Simulation summary

MgO (magnesium oxide), C at an interstitial site, neutral defect with 2 unpaired electrons
functional: HSE06 (partly with r²SCAN force constants) + T-matrix and Boltzmann transport
remark: the same calculation in r2SCAN missed its lab check; leaves out scattering by the defect's spin or reorientation
300 K lattice thermal conductivity at a defect density of 1E17 cm-3: 54.8 W/m-K
300 K lattice thermal conductivity at a defect density of 1E18 cm-3: 54.6 W/m-K
kL (300 K, defect conc. 1e19 cm⁻³): 52.5 W/m-K
lattice contribution to the thermal conductivity at 300 K with 1 × 10²⁰ defects per cm³: 40.0 W/m-K
300 K lattice thermal conductivity at a defect density of 1E21 cm-3: 18.5 W/m-K

GaAs (gallium arsenide), Ga-site Mo, defect conc. 1E20/cm3, q = +1, 2 unpaired e⁻, excl. free-carrier scattering
functional: r²SCAN + T-matrix and Boltzmann transport
remark: this method missed its lab check on dopants that give free carriers; leaves out scattering by the defect's spin or reorientation
lattice thermal conductivity κL at 300 K in the mass-only approximation for defect scattering: 39.8 W/m-K

Si, Fe at an interstitial site, neutral charge state, spin moment 2 μB, defect density 1×10²⁰ cm⁻³
functional: PBEsol (partly with r²SCAN force constants) + T-matrix and Boltzmann transport
remark: the same calculation in r2SCAN missed its lab check; leaves out scattering by the defect's spin or reorientation; from a small supercell, whose images affect the defect strongly
lattice thermal conductivity κL at 300 K with the defect modeled as a massless force-constant perturbation: 113 W/m-K

corundum-type Ga2O3, Ga-site Ta, charge state +2, free-carrier scattering neglected, directionally averaged
functional: PBEsol (partly with r²SCAN force constants) + T-matrix and Boltzmann transport
remark: the same calculation in r2SCAN missed its lab check on dopants that give free carriers; the defect's scattering is probably a little low
300 K lattice thermal conductivity at a defect density of 1E17 cm-3: 15.2 W/m-K
300 K lattice thermal conductivity at a defect density of 1E18 cm-3: 15.2 W/m-K
kL (300 K, defect conc. 1e19 cm⁻³): 14.8 W/m-K
lattice contribution to the thermal conductivity at 300 K with 1 × 10²⁰ defects per cm³: 12.3 W/m-K
300 K lattice thermal conductivity at a defect density of 1E21 cm-3: 7.00 W/m-K